We ran r²SCAN on CoNiIr [Imm2, no. 44] and found that its width of hyperbolic range is 0.00 eV and its mean interband ε2 from 800 to 2500 nm is 65.

We ran r²SCAN on CaMg4Zn2 [Cmmm, no. 65] and found that its width of hyperbolic range is 0.00 eV and its mean interband ε2 from 800 to 2500 nm is 35.

When Ba2RhGa2 [C2/m, no. 12] is calculated with r²SCAN, the width of hyperbolic range is 0.00 eV and the mean interband ε2 from 800 to 2500 nm is 32.

We ran r2SCAN+rVV10 on Cu2MgSbSe4 [I-42m] and found that its width of hyperbolic range is 0.12 eV and its mean interband ε2 from 800 to 2500 nm is 4.8.

When Ba2Rh3IrSn4 [P-4m2] is calculated with r²SCAN, the width of hyperbolic range is 0.00 eV and the mean interband ε2 from 800 to 2500 nm is 39.

We ran r²SCAN on RhAg2Zn3 [Cmmm, no. 65] and found that its width of hyperbolic range is 0.00 eV and its mean interband ε2 from 800 to 2500 nm is 31.

We ran r²SCAN on MgIn(BO3)2 [R-3, no. 148] and found that its width of hyperbolic range is 0.00 eV and its mean interband ε2 from 800 to 2500 nm is 2.4.

We ran r²SCAN on Sc2Cu4Ga3 [Cmce] and found that its width of hyperbolic range is 0.00 eV and its mean interband ε2 from 800 to 2500 nm is 50.

We ran r²SCAN on YMg4Pd2 [P42/mnm] and found that its width of hyperbolic range is 0.00 eV and its mean interband ε2 from 800 to 2500 nm is 55.

When Mg5InGa4 [P4/mmm] is calculated with r²SCAN, the width of hyperbolic range is 0.00 eV and the mean interband ε2 from 800 to 2500 nm is 26.

When LaPd4Bi4 [I4/m] is calculated with r2SCAN+rVV10, the width of hyperbolic range is 0.00 eV and the mean interband ε2 from 800 to 2500 nm is 34.

We ran r²SCAN on NaSrPt6B2 [P6/mmm, no. 191] and found that its width of hyperbolic range is 0.00 eV and its mean interband ε2 from 800 to 2500 nm is 30.

When TbNi12B6 [R-3m, no. 166] is calculated with r²SCAN, the width of hyperbolic range is 0.00 eV and the mean interband ε2 from 800 to 2500 nm is 44.

When BaY(BO3)2 [R-3, no. 148] is calculated with r²SCAN, the width of hyperbolic range is 0.03 eV and the mean interband ε2 from 800 to 2500 nm is 2.1.

When Sr2CaAl9 [R-3m, no. 166] is calculated with r²SCAN, the width of hyperbolic range is 0.00 eV and the mean interband ε2 from 800 to 2500 nm is 58.

We ran r²SCAN on CuGaAl2 [P4/mmm, no. 123] and found that its width of hyperbolic range is 0.00 eV and its mean interband ε2 from 800 to 2500 nm is 49.

We ran r²SCAN on ScMg12 [I4/mmm, no. 139] and found that its width of hyperbolic range is 0.00 eV and its mean interband ε2 from 800 to 2500 nm is 64.

We ran r²SCAN on Yb2Au3Sn2 [R-3m, no. 166] and found that its width of hyperbolic range is 0.00 eV and its mean interband ε2 from 800 to 2500 nm is 47.

When Mg4Ag2Ga [R-3m, no. 166] is calculated with r²SCAN, the width of hyperbolic range is 0.00 eV and the mean interband ε2 from 800 to 2500 nm is 50.

We ran r²SCAN on Mg2Cu2In [P4/mbm, no. 127] and found that its width of hyperbolic range is 0.00 eV and its mean interband ε2 from 800 to 2500 nm is 62.

We ran r²SCAN on CaPdAuSi2 [I-4m2, no. 119] and found that its width of hyperbolic range is 0.00 eV and its mean interband ε2 from 800 to 2500 nm is 24.

We ran r²SCAN on AgIn2 [I41/amd, no. 141] and found that its width of hyperbolic range is 0.00 eV and its mean interband ε2 from 800 to 2500 nm is 69.

We ran r²SCAN on Ca3Zn2Ga4 [C2/m] and found that its width of hyperbolic range is 0.00 eV and its mean interband ε2 from 800 to 2500 nm is 29.

When CrPd3 [I4/mmm] is calculated with r²SCAN, the width of hyperbolic range is 0.00 eV and the mean interband ε2 from 800 to 2500 nm is 45.

We ran r2SCAN+rVV10 on Y3Zr2N4 [P-3m1, no. 164] and found that its width of hyperbolic range is 0.00 eV and its mean interband ε2 from 800 to 2500 nm is 33.

We ran r²SCAN on Nb4V2Mo3 [P-3m1] and found that its width of hyperbolic range is 0.00 eV and its mean interband ε2 from 800 to 2500 nm is 47.

We ran r2SCAN+rVV10 on Ba4AuZn [P4/mmm, no. 123] and found that its width of hyperbolic range is 0.00 eV and its mean interband ε2 from 800 to 2500 nm is 24.

When Sc3Ag4Zn4 [Immm, no. 71] is calculated with r²SCAN, the width of hyperbolic range is 0.00 eV and the mean interband ε2 from 800 to 2500 nm is 43.

When LaCu2GaGe [P4/nmm, no. 129] is calculated with r²SCAN, the width of hyperbolic range is 0.00 eV and the mean interband ε2 from 800 to 2500 nm is 25.

We ran r²SCAN on LaAuAsO [P4/nmm, no. 129] and found that its width of hyperbolic range is 0.41 eV and its mean interband ε2 from 800 to 2500 nm is 9.8.

When TiCu7Al5 [Imm2, no. 44] is calculated with r²SCAN, the width of hyperbolic range is 0.00 eV and the mean interband ε2 from 800 to 2500 nm is 45.

We ran r²SCAN on Ca2Y3S6 [C2/m, no. 12] and found that its width of hyperbolic range is 0.02 eV and its mean interband ε2 from 800 to 2500 nm is 0.14.